Calculated properties

- free-standing TiO2 in the rutile structure (P42/mnm, (110) slab, thickness = 6 cation layers), 2×1 cell, bare, doped with 1 Ce for Ti per 38 Å² cell, dopants in the outermost cation layer: r²SCAN on r²SCAN+rVV10 geometries (remark: the same calculation in r2SCAN+rVV10 missed its lab check) Ce segregation energy relative to the film centre, negative when favourable -0.734 eV per Ce